crystal, space group, functional, G-modulus [GPa], Young's modulus E [GPa]
Sc2MgFeRh2, P-3m1, DFT (r2SCAN), 46, 121
FeCN4H7S, P-1, r2SCAN+rVV10, 8, 21
Co3TaO6, R3, r2SCAN+U, 70, 185
YMoBO6, P2_1, DFT (r2SCAN), 30, 84